Calculated properties

According to TM, a W dopant on a Hf site (W_Hf) in GaCo2Hf in No. 194 (25% W) has a density of electronic states g(E) within roughly 0.4 eV on either side of the Fermi level of 1.044 states/eV per atom.
According to HSE06 hybrid DFT, Ba substituting for Sr (site 3 of 3) in Sr7Bi3O2 in I4/mmm (1 in 14) has a density of electronic states g(E) within roughly 0.4 eV on either side of the Fermi level of 0.374 states/eV per atom.
At the r2SCAN meta-GGA level, HfNbTa2O8 in No. 47 shows a density of electronic states g(E) within roughly 0.4 eV on either side of the Fermi level of 0.399 states/eV per atom.
According to rMS-RPBEl, the neutral Ca vacancy (V_Ca) in Pd2LaCaAs2 in No. 164 (24-atom cell) has a density of electronic states g(E) within roughly 0.4 eV on either side of the Fermi level of 0.495 states/eV per atom.